Simulation summary

Crystal & Symmetry & Case & Method & Result \\
\hline
monoclinic AgSbS & C2/m, no. 12 & external pressure of 3 GPa & r2SCAN & longest distance from Sb to its first shell of neighbours 2.495 Å; change in volume -8.635 % \\
tetragonal V$_5$Mo & P4/mmm, no. 123 & - & PET-MAD-S 1.6 (machine-learned potential) & formation energy -0.06 eV per atom \\